A surface Mo atom (bonded to 10 Mo, and to Cl of the adsorbate; level with the adsorbate-free surface's top heavy atom; one of 5 alike) beside the adsorbed product of the step MoO2Cl* → MoO2* + Cl* (earlier: MoO2Cl2 dissociates at its bond to Cl) on clean Mo(110) surface (surface coverage 0.89 nm⁻²) was studied in RPBE ΔSCF on r²SCAN+rVV10 geometries (remark: its lab check passed, but had no case like this; the product may have lower forms), where its Mo 3d5/2 binding energy (referenced to the Fermi level, calibrated to one measured line) equals 227.72 eV and its Mo 3d5/2 BE shift from the substrate signal equals -0.18 eV.